Simulation summary

amorphous In-Zn-O with In:Zn = 1:3, O atom (bonded to 2 In and 1 Zn; 3.89 Å from the defect) at an O vacancy holding one H (charge +1; as H on metal; the missing O was bonded to 1 In and 3 Zn; nearest metals Zn at 1.9 Å, In at 2.1 Å, Zn at 2.3 Å, Zn at 2.8 Å and Zn at 3.2 Å) | LAK on r2SCAN geometries (remark: such values missed their lab check; a learned potential made the glass; the sign means little, as η is near 1) | quadrupole coupling C_Q of ¹⁷O 3.52 MHz
wurtzite ZnO, V_Zn–In_Zn center, at the lowest point of the migration energy curve | PBEsol (remark: a rival form or path lies close; not checked against measurements) | lowest principal value of the elastic dipole (positive if it expands the crystal) (charge -1, Fermi level at the valence band top) -0.7 eV | middle principal value of the elastic dipole (positive if it expands the crystal) (charge -1, Fermi level at the valence band top) 5.3 eV | highest principal value of the elastic dipole (positive if it expands the crystal) (charge -1, Fermi level at the valence band top) 5.6 eV
(101) surface of α-cristobalite SiO2 with 4.9 Q³ silanols/nm², band of the torsion of OH bonded to Hf (one mode per cell) at the reacting site after the step Hf-O-H* + HfCl4 → Hf-O-HfCl3* + HCl (earlier: HfCl4 binds at O-H and loses Cl as HCl, then H2O replaces the grafted group's Cl with OH, releasing HCl (three times)), 1.6 nm² supercell | r2SCAN+rVV10 (remark: not checked against measurements; the product may have lower forms; less sure, as it couples to atoms that were held) | infrared intensity (per cell, field normal to the surface) 7.2 km/mol
SiH2Cl2 on Si-terminated C54 TiSi2(111) with 8.8 preadsorbed Br atoms per nm², 1.36 nm² surface supercell | r2SCAN+rVV10//rev-vdW-DF2 (remark: the same calculation in rev-vdW-DF2 missed its lab check on clean surfaces; the surface itself rearranges; the layer rearranges into a lower form than its reference; an adsorbed state may be short-lived; the search may have missed a lower arrangement of the layer; may include a further rebuilding of the surface; the layer is metastable; it binds differently on the clean surface) | change in adsorption energy from the clean surface (positive if weaker) 0.15 eV
wurtzite GaN (P63mc), P on N's site next to interstitial H, in its lowest form at each charge | DD-r2SCAN (remark: not checked against measurements) | relaxation volume (charge -1, Fermi level at the valence band top) 18.2 Å³ | relaxation volume (charge -1, Fermi level at the conduction band bottom) 12.1 Å³ | slope of the formation energy with tensile biaxial strain in the (001) plane (charge -1, Fermi level at the valence band top) -290 meV/% | slope of the formation energy with tensile strain under uniaxial stress along [100] (charge -1, Fermi level at the valence band top, minimum over orientations) -99 meV/% | slope of the formation energy with tensile strain under uniaxial stress along [100] (charge -1, Fermi level at the valence band top, maximum over orientations) -97 meV/%
tantalum atom replacing molybdenum in a free-standing 2H-MoSe2 monolayer | HSE06 (remark: not checked against measurements) | formation energy when neutral (from bcc Ta and bcc Mo) -0.33 eV
hydroxylated β-Ga2O3(010) surface with 5.8 terminal and 5.8 bridging OH groups per nm², Cl atom (in Cl3Hf; bonded to Hf; accepting an H bond from O) of the adsorbed product of the step O-H* + HfCl4 → O-HfCl3* + HCl, coverage 0.73 × 10¹⁴ cm⁻² | PBEsol ΔSCF on r2SCAN+rVV10 geometries (remark: its lab check passed, but had no case like this; the product may have lower forms) | core-level Cl 2p3/2 binding energy (from the vacuum level of the adsorbate-free surface, calibrated to one measured line) 204.13 eV
two-atom system of uncharged Al and Tc in free space, lowest-energy electronic solution found | scalar-relativistic r2SCAN | energy of the next electron configuration found above the lowest (0.2 Å apart) 0.30 eV | energy of the next electron configuration found above the lowest (0.25 Å apart) 0.26 eV | energy of the next electron configuration found above the lowest (0.3 Å apart) 0.16 eV | energy of the next electron configuration found above the lowest (0.4 Å apart) 0.20 eV | energy of the next electron configuration found above the lowest (0.7 Å apart) 0.71 eV | energy of the next electron configuration found above the lowest (0.8 Å apart) 0.83 eV
KRh2P2 (I4/mmm), r2SCAN structure | r2SCAN + Boltzmann transport with a constant mean free path (remark: not checked against measurements) | transverse orbital magnetoresistance Δρ/ρ (averaged over three axes, with field times mean free path at 100 T nm) 0.78 % | transverse orbital magnetoresistance Δρ/ρ (averaged over three axes, with field times mean free path at 1000 T nm) 29 % | longitudinal orbital magnetoresistance Δρ/ρ (averaged over three axes, with field times mean free path at 100 T nm) 0.34 % | longitudinal orbital magnetoresistance Δρ/ρ (averaged over three axes, with field times mean free path at 1000 T nm) 14 %
aqueous-phase reaction of OH⁻ with Si(OH)3-SiH3 (Si cluster model) that breaks the Si-Si bond, with 4 extra explicit water molecules and 1 M etchant, via an associative route | r2SCAN-D4/SMD//B3LYP-D4 (remark: this method missed its lab check) | Gibbs energy of the reactant complex relative to the separated reactants (25 °C) -27.4 kJ/mol | Gibbs energy of the first transition state relative to the separated reactants (Si-O forms, 25 °C) 28.2 kJ/mol | Gibbs energy of the intermediate relative to the separated reactants (adduct, 25 °C) 10.9 kJ/mol | Gibbs energy of the second transition state relative to the separated reactants (Si-Si breaks and H transfer, 25 °C) 23.7 kJ/mol | Gibbs energy of the product complex relative to the separated reactants (25 °C) -120.3 kJ/mol
breaking of the Ge-Si bond in a cluster model of SiGe, Ge(SiH3)2(OH)-SiH3, on reaction with HF2⁻ in the aqueous phase, with 3 extra water molecules treated explicitly, 1 mol L⁻¹ etchant, direct pathway involving no adduct | LC-ωPBE-D3(BJ)/SMD//B3LYP-D4 (remark: this method missed its lab check; a structure keeps a stray imaginary mode) | Gibbs energy of the transition state relative to the separated reactants (Ge-F forms, Ge-Si breaks and 2 H transfers, 25 °C) 163.2 kJ/mol
Pd2Al3 (#164), Pd-Al divacancy | PBEsol (remark: the same calculation in r2SCAN missed its lab check on diffusion in compounds; a lower path may exist) | migration barrier (in the basal plane) 1.14 eV | activation energy of diffusion, formation plus migration (in the basal plane, stoichiometric crystal at 300 °C) 3.98 eV | migration barrier (along c) 1.35 eV | activation energy of diffusion, formation plus migration (along c, stoichiometric crystal at 300 °C) 4.19 eV
α-Al2O3 (R-3c), interstitial O, charge -1, spin 1/2, about C2 symmetry, nucleus: Al with 6 O at 1.84 to 2.06 Å, 1.84 Å from the atom with the most spin, mean of 2 alike | PBEsol on HSE06 geometries (remark: this charge is never the stable one; the isotropic part lacks core polarization) | isotropic ²⁷Al hyperfine coupling a -12.3 MHz | axial ²⁷Al hyperfine coupling b (A∥ = a + 2b) 0.75 MHz
gaseous FeOBr2, name: dibromooxoiron | ωB97M-V//ωB97X-D3(BJ) | ground-state spin multiplicity 5
diamond cubic Si (#227), F_i–Sn_Si center, charge 0, spin 1/2, about Cs symmetry, nucleus: Si with 3 Si at 2.33 Å and 1 Sn at 2.51 Å, 2.51 Å from the atom with the most spin | DD-PBE0 on HSE06 geometries (remark: this charge is never the stable one; probably depends on the cell's size) | net spin on the atom (in its Voronoi cell) 0.041 electrons
interstitial H at the interfaces of Si3N4 on both polar surfaces of GaN, 2.5 Å into the amorphous Si3N4 from interface 2, the N face, (000-1), of GaN against Si3N4, bonded to 1 N at charge +1, bonded to 1 Si at charge -1, Fermi level at the VBM of GaN, against H2 molecules | HSE06 (remark: one site in one model; its depth differs with its charge; not checked against measurements) | formation energy (charge -1) 3.06 eV
H-transfer step from adsorbed CH3CC to the Ru(10-15) surface, CH3CC* → CH2CC* + H* | optB88-vdW//rev-vdW-DF2 (remark: the same calculation in rev-vdW-DF2 missed its lab check) | activation barrier from the adsorbed reactant 0.47 eV
non-crystalline HfO2 with 6.7 surface OH groups per square nanometer, reaction O-H* + Ru(C6H6)(chd) → O-Ru(C6H6)(chd·H)* (Ru(C6H6)(chd) = (benzene)(1,3-cyclohexadiene)ruthenium), 1.19 nm² surface unit cell | ωB97M-V//r2SCAN+rVV10 (remark: not checked against measurements; one patch of a glass that a learned potential made) | reaction energy (from the separated reactants to the adsorbed products) -0.76 eV
Cu adatom at a close-packed step on Cu(100) with Ni at alternate step-edge sites | transition-state theory on PBEsol with r2SCAN+rVV10's prefactor (remark: the same calculation in r2SCAN+rVV10 missed its lab check on barriers; the added element's arrangement is assumed) | rate per path of hopping on the terrace (25 °C) 77 s⁻¹ | rate per path of hopping on the terrace (100 °C) 11000 s⁻¹ | rate per path of hopping on the terrace (250 °C) 3e+06 s⁻¹ | rate per path of hopping on the terrace (400 °C) 6.9e+07 s⁻¹
IrCl(ads) → Ir(ads) + Cl(ads) on I-covered Ir(111) (5.8 I atoms/nm²), 1.03 nm² surface supercell | optB88-vdW//rev-vdW-DF2 (remark: the same calculation in rev-vdW-DF2 missed its lab check on clean surfaces' barriers) | activation barrier from the adsorbed reactant 0.41 eV | reverse activation barrier from the separately adsorbed products 0.74 eV | energy of the transition state less that on the clean surface, both relative to the gas -0.40 eV
bond-breaking step that turns adsorbed SiCl2 into adsorbed SiCl plus chlorine adatom on Si/Ti-terminated Ti5Si3(0001) | rev-vdW-DF2 (remark: not checked against measurements; the program warned about an electronic state) | reaction energy (each species adsorbed separately) -0.86 eV
O-terminated TiN(111) with 1 ML O on the sites of the next N layer and H on 1/3 of the O atoms, inhibitor layer of butylphosphonic acid (bound by BuPO3H2 → BuPO3H2*), 1.62 nm² surface unit cell | rev-vdW-DF2//r2SCAN+rVV10 (remark: r2SCAN+rVV10 missed its lab check on layers' densities and losses) | reaction energy per added molecule (from 0 to 0.6 per nm²) -1.44 eV | reaction energy per added molecule (from 0.6 to 1.2 per nm²) -1.83 eV | reaction energy per added molecule (from 1.2 to 1.8 per nm²) -1.60 eV | reaction energy per added molecule (from 1.8 to 2.5 per nm²) -2.00 eV | reaction energy per added molecule (from 2.5 to 3.1 per nm²) -1.62 eV | reaction energy per added molecule (from 3.1 to 3.7 per nm²) -1.85 eV
gaseous Ga(NEt2)3, name: tris(diethylamido)gallium | binary-encounter-Bethe (BEB) theory on Hartree-Fock orbitals with an ωB97M-V threshold (remark: not checked against measurements) | total electron-impact ionization cross section at 8 eV 0.117 Å² | total electron-impact ionization cross section at 10 eV 0.729 Å² | total electron-impact ionization cross section at 12 eV 1.69 Å² | total electron-impact ionization cross section at 15 eV 4.71 Å² | total electron-impact ionization cross section at 20 eV 13.3 Å² | total electron-impact ionization cross section at 30 eV 26.6 Å²
ZnS (#216), antiphase boundary on (110), laterally shifted from the ideal geometry, p = 10×10²⁰ cm⁻³ | r2SCAN | expansion normal to the fault 0.118 Å